* Al3Sc (space group Pm-3m), freestanding 4.95 nm (111) film, thickness of 21 atomic planes: DFT-r2SCAN (remark: this method missed its lab check on elements' work functions) workfunction ϕ 4.39 eV
* an adlayer of tmm on Ru(10-15), 1.35 nm² cell, tmm: trimethylenemethane: rev-vdW-DF2 (remark: a forced packing, past saturation) Φ at 4.4 adsorbates per nm² 4.19 eV, adsorbate Bader charge, averaged over the adlayer, at 4.4 adsorbates/nm² -0.50 e, Φ at 5.2 adsorbates per nm² 4.37 eV, adsorbate Bader charge, averaged over the adlayer, at 5.2 adsorbates/nm² -0.47 e
* OH adsorbed on Co/Si-terminated CoSi(100), simulation cell of 1.17 nm² in the surface plane: rev-vdW-DF2 (remark: the surface itself rearranges; at best metastable in rev-vdW-DF2) Φ at 11.9 adsorbates per nm² 4.68 eV, adsorbate Bader charge, averaged over the adlayer, at 11.9 adsorbates/nm² -0.73 e, Φ at 15.4 adsorbates per nm² 3.96 eV, adsorbate Bader charge, averaged over the adlayer, at 15.4 adsorbates/nm² -0.73 e
* CoSi2 (space group Fm-3m), freestanding 0.31 nm (111) film, 3 atomic layers, Si termination top and bottom, bulk-truncated d_12(Si–Co) = 0.77 Å: DFT-r2SCAN (remark: this method missed its lab check on elements' work functions) workfunction ϕ 4.96 eV
* CoAl (space group Pm-3m), free-standing 2.99 nm thick (110) film, 15 atomic layers: r2SCAN on rescaled PBEsol geometries (remark: this method missed its lab check on elements' work functions) workfunction ϕ 4.92 eV
* an adlayer of SiF on Ni/Si-terminated NiSi(111), 1.16 nm² cell: rev-vdW-DF2 (remark: lies above a mixture of thinner and denser layers in rev-vdW-DF2) Φ at 5.2 adsorbates per nm² 5.79 eV, adsorbate Bader charge, averaged over the adlayer, at 5.2 adsorbates/nm² 0.05 e
* Cu (space group Fm-3m), freestanding 5.06 nm (110) film, thickness of 40 atomic planes: RPBE on rescaled r2SCAN geometries (remark: this method missed its lab check on elements' work functions) workfunction ϕ 4.19 eV
* Pd2Si (space group P-62m), free-standing 0.58 nm diameter [2-1-10] nanowire, 12 atoms per repeat, as Pd8Si4: RPBE on rescaled r2SCAN geometries (remark: this method missed its lab check on elements' work functions; partly reconstructed from the ideal cut; counted from a Fermi level inside its gap) workfunction ϕ 4.32 eV
* atomic I adlayer on Al-terminated Al3Ta(110), simulation cell of 1.4 nm² in the surface plane: rev-vdW-DF2 Φ at 4.3 adsorbates per nm² 5.00 eV, adsorbate Bader charge, averaged over the adlayer, at 4.3 adsorbates/nm² -0.68 e, Φ at 5.0 adsorbates per nm² 5.07 eV, adsorbate Bader charge, averaged over the adlayer, at 5.0 adsorbates/nm² -0.67 e, Φ at 5.7 adsorbates per nm² 5.06 eV, adsorbate Bader charge, averaged over the adlayer, at 5.7 adsorbates/nm² -0.65 e
* I* adlayer on C54-TiSi2(131) (Si/Ti termination, a < b < c), simulation cell of 1.11 nm² in the surface plane: rev-vdW-DF2 Φ at 3.6 adsorbates per nm² 5.27 eV, adsorbate Bader charge, averaged over the adlayer, at 3.6 adsorbates/nm² -0.41 e, Φ at 4.5 adsorbates per nm² 5.17 eV, adsorbate Bader charge, averaged over the adlayer, at 4.5 adsorbates/nm² -0.40 e, Φ at 5.4 adsorbates per nm² 5.06 eV, adsorbate Bader charge, averaged over the adlayer, at 5.4 adsorbates/nm² -0.39 e
* an adlayer of atomic P on Mo/Si-terminated tetragonal MoSi2(110), 1.25 nm² cell: rev-vdW-DF2 Φ at 8.0 adsorbates per nm² 5.36 eV, adsorbate Bader charge, averaged over the adlayer, at 8.0 adsorbates/nm² -0.63 e, Φ at 11.2 adsorbates per nm² 5.06 eV, adsorbate Bader charge, averaged over the adlayer, at 11.2 adsorbates/nm² -0.43 e, Φ at 13.6 adsorbates per nm² 4.61 eV, adsorbate Bader charge, averaged over the adlayer, at 13.6 adsorbates/nm² -0.31 e
* adlayer of cod on Al-terminated θ-CuAl2(001), 1.46 nm² cell, cod: 1,5-cyclooctadiene: rev-vdW-DF2 (remark: a forced packing, past saturation) Φ at 3.4 adsorbates per nm² 3.84 eV, adsorbate Bader charge, averaged over the adlayer, at 3.4 adsorbates/nm² -1.08 e, Φ at 5.5 adsorbates per nm² 3.31 eV, adsorbate Bader charge, averaged over the adlayer, at 5.5 adsorbates/nm² -1.54 e
* NO adsorbed on Al/Ni-terminated NiAl(110), simulation cell of 0.94 nm² in the surface plane: rev-vdW-DF2 Φ at 1.1 adsorbates per nm² 5.00 eV, adsorbate Bader charge, averaged over the adlayer, at 1.1 adsorbates/nm² -1.86 e, Φ at 2.1 adsorbates per nm² 5.22 eV, adsorbate Bader charge, averaged over the adlayer, at 2.1 adsorbates/nm² -1.84 e, Φ at 4.3 adsorbates per nm² 5.82 eV, adsorbate Bader charge, averaged over the adlayer, at 4.3 adsorbates/nm² -1.77 e
* CH3CH(CH2)CH3 adsorbed on Al/Rh-terminated RhAl(110), simulation cell of 1.01 nm² in the surface plane: rev-vdW-DF2 (remark: the surface itself rearranges; at best metastable in rev-vdW-DF2; a forced packing, past saturation) Φ at 7.9 adsorbates per nm² 4.21 eV, adsorbate Bader charge, averaged over the adlayer, at 7.9 adsorbates/nm² -0.65 e
* C2H5(ads) on Rh(111), simulation cell of 1.01 nm² in the surface plane: rev-vdW-DF2 Φ at 1.0 adsorbates per nm² 5.04 eV, adsorbate Bader charge, averaged over the adlayer, at 1.0 adsorbates/nm² -0.07 e, Φ at 2.0 adsorbates per nm² 4.78 eV, adsorbate Bader charge, averaged over the adlayer, at 2.0 adsorbates/nm² -0.09 e, Φ at 3.0 adsorbates per nm² 4.58 eV, adsorbate Bader charge, averaged over the adlayer, at 3.0 adsorbates/nm² -0.11 e
* Pt grown pseudomorphically on Nb(100), film thickness of 2 monolayers: r2SCAN+rVV10 vacuum level relative to the Fermi level 5.05 eV, minimum interatomic distance between the first monolayer and substrate Nb 2.63 Å, first-layer Bader charge per atom -0.84 e, absolute value of the Hirshfeld-projected spin moment per atom, top layer 0.00 Bohr magnetons, first moment of the top layer's d-projected DOS relative to E_F -1.87 eV
* adsorption layer of SiH on the (210) facet of TiSi (silicon termination, cell edges b < c < a), simulation cell of 0.97 nm² in the surface plane: rev-vdW-DF2 Φ at 14.4 adsorbates per nm² 4.45 eV, adsorbate Bader charge, averaged over the adlayer, at 14.4 adsorbates/nm² -0.19 e, Φ at 15.4 adsorbates per nm² 4.48 eV, adsorbate Bader charge, averaged over the adlayer, at 15.4 adsorbates/nm² -0.18 e
* adsorbed layer of SiH3 on Si-terminated NbSi2(10-12), simulation cell of 1.53 nm² in the surface plane: rev-vdW-DF2 Φ at 0.7 adsorbates per nm² 4.88 eV, adsorbate Bader charge, averaged over the adlayer, at 0.7 adsorbates/nm² -0.43 e, Φ at 2.6 adsorbates per nm² 4.50 eV, adsorbate Bader charge, averaged over the adlayer, at 2.6 adsorbates/nm² -0.25 e, Φ at 3.9 adsorbates per nm² 4.33 eV, adsorbate Bader charge, averaged over the adlayer, at 3.9 adsorbates/nm² -0.24 e
* TiAl (space group P4/mmm), free-standing 0.7 nm thick (110) film, indices of the four-atom cell, 5 atomic layers, both faces Al-terminated: PBEsol on rescaled r2SCAN geometries (remark: this method missed its lab check on elements' work functions) workfunction ϕ 4.09 eV
* single Re atom on unsupported graphene with a six-carbon hole (one ring) functionalized with H, one per rim atom on all 6 rim atoms, landing site, 72 atoms in the sheet supercell: r2SCAN+rVV10 work function of the atom-bearing side 4.24 eV
* IrAl (space group Pm-3m), freestanding 1.05 nm (100) film, 7-layer slab, Al-terminated on both sides: DFT-r2SCAN (remark: this method missed its lab check on elements' work functions; magnetic here, unlike the bulk, perhaps spuriously) workfunction ϕ 4.21 eV
* NO adlayer on the Si-terminated IrSi(011) surface (axes b < a < c), simulation cell of 1.57 nm² in the surface plane: rev-vdW-DF2 Φ at 0.6 adsorbates per nm² 5.24 eV, adsorbate Bader charge, averaged over the adlayer, at 0.6 adsorbates/nm² -1.66 e, Φ at 2.5 adsorbates per nm² 5.77 eV, adsorbate Bader charge, averaged over the adlayer, at 2.5 adsorbates/nm² -1.33 e, Φ at 3.8 adsorbates per nm² 6.00 eV, adsorbate Bader charge, averaged over the adlayer, at 3.8 adsorbates/nm² -1.22 e
* Nb grown pseudomorphically on Ag(111), film thickness of 2 monolayers: r2SCAN+rVV10 vacuum level relative to the Fermi level 4.71 eV, minimum interatomic distance between the first monolayer and substrate Ag 2.96 Å, first-layer Bader charge per atom 0.27 e, absolute value of the Hirshfeld-projected spin moment per atom, top layer 0.00 Bohr magnetons, first moment of the top layer's d-projected DOS relative to E_F 0.86 eV
* one Ag adatom on free-standing graphene with an isolated C vacancy at a biaxial tensile strain of 6%, landing site, 71 atoms in the sheet supercell: r2SCAN+rVV10 work function of the atom-bearing side 4.47 eV